α-cristobalite SiO2(101) surface with 4.9 single silanol groups per nm², band of the bend of OH bonded to Si (mixed with the Si-O stretch of OH bonded to Si; one mode per cell) at the reacting site after the step O-H* + Hf(MeCp)2Me(OMe) → O-Hf(MeCp)2Me* + MeOH, slab model with a cell area of 1.6 nm² by rev-vdW-DF2 (remark: such values missed their lab check in r2SCAN+rVV10; the product may have lower forms) → harmonic wavenumber 874 cm-1